Calculated properties

With r2SCAN+rVV10, we obtain for the reaction Ga(CH3)3(g) + H* → Ga(CH3)2* + CH4(g) (exchange with a surface group; the two bonds swap partners) at a surface Ge atom on Ge(110):H (1.36 nm² cell) a product-state bond length of the newly formed Ga–Ge bond of 2.45 Å.